First-principles data

We ran rev-vdW-DF2 on the Mo(110) surface reaction C6H6* + O* → c-CCHCHCHCHCH* + OH* (remark: not checked against measurements) and found that its energy change of the surface reaction, each species adsorbed on its own is 1.23 eV.